First-principles data

* Cd$_{2}$SnGeO$_{6}$ (R3, rhombohedral): r2SCAN meta-GGA formation energy per atom -1.59 eV/atom